First-principles data

Ta [Fd-3m] / HSE06 (remark: doubtful: it includes the strain energy of another functional's geometry) / energy relative to the Cccm structure 12.48 meV/atom